Calculated properties

## Na5Ag2F8 in Immm
r2SCAN meta-GGA results
mass per unit volume: 3.98 g/cm3
cohesive energy: 3.58 eV/atom

## intermetallic Li2YAl in Cmcm
GGA-PBE results
mass per unit volume: 2.62 g/cm3
decomposition energy (negative if stable): 92 meV/atom
cohesive energy: 2.84 eV/atom
total DOS at the Fermi energy: 0.71 per eV per atom